{"formula": "In2AuPd", "sg": "Fm-3m", "case": "(1 1 0) facet, film thickness 9.4 Å", "xc": "TM", "remark": "doubtful", "density of states within about 0.2 eV of the Fermi level [states/eV per atom]": 0.398}
{"formula": "Mn2Cu2Rb2Te3S", "sg": "C2", "xc": "HSE06", "remark": "not the ground state", "calculated band gap [eV]": 1.83}